DFT results

Ga vacancy near the SiO2 interface on both polar faces of GaN, depth 3.9 Å in GaN, interface 2 = N-polar (000-1) GaN meeting SiO2, 4 N nearest neighbours / TASK (remark: one site in one model; shallow levels aren't counted; the defect moves or rebonds away from this site) / stable charge state q at EF = EV (GaN): 3 e / most stable defect charge when the Fermi energy is at the bottom of the GaN conduction band: -3 e
a Si dangling bond (backed by three N) with added Br near the interface of Si3N4 on the polar faces of GaN, 1.0 Å into the amorphous Si3N4 from interface 2, the N face, (000-1), of GaN against Si3N4 / TASK (remark: one site in one model; shallow levels aren't counted; a lower structure may be missing; the passivant doesn't stay bonded at the defect; the defect moves or rebonds away from this site; a nearby site is lower; a lower state of another sort isn't counted; its rebonding leaves an atom further out short of a bond) / stable charge state q at EF = EV (GaN): 2 e / most stable defect charge when the Fermi energy is at the bottom of the GaN conduction band: 0.00 e